Computed values

Mg8Si3Ge (space group Pm-3m, No. 221) by r²SCAN => ρ_calc 2.296 g/cm³, avg. NN distance r_NN 2.742 Å, a-axis length 6.334 Å, avg. distance from Ge to its 8 NNs 2.747 Å, avg. distance from Si to its 8 NNs 2.741 Å
Co3PtNi2, (100) film, about 11 Å thick (on the ordered crystal's own axes), with Fe for the outermost Ni by GGA-PBEsol => E_vac − E_F 4.39 eV
V2Cr3 (space group I4/mmm), neutral Cr-on-V antisite, 25-atom cell, V-rich by r²SCAN => E_f 0.27 eV
Y2RuIr3Ga4 (space group P-4m2, No. 115), neutral V_{Ga} center (site 2 of 3), relative to the pure elements, supercell of 30 atoms by HSE (remark: doubtful: it includes the strain energy of another functional's geometry) => E_f 1.61 eV